Simulation summary

## BaBiS3 (Imma)
r²SCAN results
electronic density of states near the Fermi level (within about 0.2 eV): 0.489 states/eV per atom

## SrZn₂GaSi (I4mm), +1.6% strain applied along the [100] axis
r²SCAN results
electronic density of states near the Fermi level (within about 0.2 eV): 0.239 states/eV per atom
total energy per atom referenced to zero strain: 1.574 meV/atom
uniaxial stress σ (positive in tension): 1.707 GPa

## ordered TiIn₀.₅Ga₀.₅ (P4/mmm), with the lattice vectors of Ti₂InAl
HSEsol results
electronic density of states near the Fermi level (within about 0.2 eV): 0.505 states/eV per atom
average vF: 4.290 10⁵ m/s

## Ag₂ZrP₂ (P3̄m1)
GGA-PBEsol results
electronic density of states near the Fermi level (within about 0.2 eV): 0.125 states/eV per atom
Hill shear modulus: 51.94 GPa
aggregate Young's modulus Y (VRH): 136.3 GPa
elastic stiffness c11: 196.4 GPa
elastic stiffness c12: 91.28 GPa
elastic stiffness c13: 89.11 GPa

## NiPdZn₂As₂ (P4̄m2), +1.5% axial strain along [100] at fixed cross-section
GGA-PBEsol results
electronic density of states near the Fermi level (within about 0.2 eV): 0.345 states/eV per atom
total energy per atom referenced to zero strain: 1.407 meV/atom
uniaxial stress σ (positive in tension): 2.049 GPa

## PtPd2 (P-3m1), +2% biaxial strain in the (0001) plane
HSE results
electronic density of states near the Fermi level (within about 0.2 eV): 1.170 states/eV per atom
average vF: 4.088 10⁵ m/s
total energy per atom referenced to zero strain: 8.386 meV/atom
average in-plane stress (σxx + σyy)/2 (tensile > 0): 4.624 GPa

## Ni₂CuAl (P4/mmm)
r²SCAN results
electronic density of states near the Fermi level (within about 0.2 eV): 0.253 states/eV per atom
average vF: 4.725 10⁵ m/s
Drude plasma energy ħω_p averaged over directions: 4.061 eV
Drude ħω_p (ab-plane component): 3.500 eV
unscreened plasma frequency along c: 4.997 eV
⟨ρλ⟩ (orientational average): 18.06 10⁻¹⁶ Ω m²

## Ta2CO (P3m1)
HSE results
electronic density of states near the Fermi level (within about 0.2 eV): 0.109 states/eV per atom
Hill shear modulus: 74.66 GPa
aggregate Young's modulus Y (VRH): 201.7 GPa
elastic stiffness c11: 286.5 GPa
elastic stiffness c12: 168.4 GPa
elastic stiffness c13: 173.2 GPa